Simulation summary

Q: What does r2SCAN meta-GGA give for Ta2NbRh in No. 131?
A: The 450 nm reflectance is 67 %, the 550 nm reflectance is 65 %, the 633 nm reflectance is 65 % and the 650 nm reflectance is 65 %.

Q: What does r2SCAN+U+rVV10 give for Rb3Ag2MnBr8 in No. 164?
A: The enthalpy of formation is -1.20 eV atom⁻¹.

Task: estimate the r2SCAN+U result for Ca3Ti5O12 in C2/c.
Answer: E above hull 9 meV atom⁻¹ and crystallographic density D_x 3.67 g/cc

Task: estimate the r2SCAN meta-GGA result for La3NiSn3Ge2 in No. 189.
Answer: resistivity–mean free path product along the worst axis 49.6 ×10⁻¹⁶ Ω m²

Task: estimate the r2SCAN meta-GGA result for Ta4W3Pd in Pmmm.
Answer: bare plasma frequency ω_pl 4.56 eV, root-mean-square Fermi velocity 4.18 ×10⁵ m/s, product of resistivity and mean free path 11.6 ×10⁻¹⁶ Ω m², minimum plasma energy ħω_p 4.38 eV, maximum Drude plasma frequency 4.85 eV and figure of merit ρλ along the optimal transport axis 9.32 ×10⁻¹⁶ Ω m²

Q: What does r2SCAN + SOC give for RbZnScF6 in No. 74?
A: The valence-band spin splitting Δ_v is 0.00 meV, the spin-splitting parameter α of the valence band is 0.00 eV Å, the spin-orbit-induced spin splitting in the conduction band is 0.00 meV and the conduction-band spin-splitting coefficient α is 0.00 eV Å.

Task: estimate the r2SCAN meta-GGA result for LiSr2(CN2)I3 in No. 227.
Answer: average electron effective mass 0.66 mₑ

Task: estimate the r2SCAN meta-GGA result for CeNi2Sb2 in No. 129.
Answer: 5d-projected local density of states at the Fermi level per eV per cerium atom 0.37, 4f-projected local density of states at the Fermi level per eV per cerium atom 0.55, 3d-projected local density of states at the Fermi level per eV per nickel atom 0.44, 5s-projected local density of states at the Fermi level per eV per antimony atom 0.027 and 5p-projected local density of states at the Fermi level per eV per antimony atom 0.24

Task: estimate the r2SCAN+rVV10 result for Sn4SbTe3 in No. 139.
Answer: interband part of Im ε(ω) at a photon energy of 0.5 eV 57, interband part of Im ε(ω) at a photon energy of 0.75 eV 31, interband part of Im ε(ω) at a photon energy of 1 eV 34, interband part of Im ε(ω) at a photon energy of 1.25 eV 66, interband part of Im ε(ω) at a photon energy of 1.5 eV 68 and interband part of Im ε(ω) at a photon energy of 2 eV 36

Q: What does r2SCAN+rVV10 give for Tl2AgGeCl5 in No. 36?
A: The mean atomic volume is 27.0 Å³/atom.

Q: What does r2SCAN meta-GGA give for VW5Cr4 in No. 123?
A: The DOS(E_F) is 0.53 per eV per atom.

Q: What does r2SCAN meta-GGA give for Li3Zn2SbO6 in No. 12?
A: The effective hole mass parallel to b is 2.0 mₑ, the hole effective mass along a direction 8° from [101] is 2.4 mₑ and the hole effective mass along a direction 7° from [10−1] is 4.1 mₑ.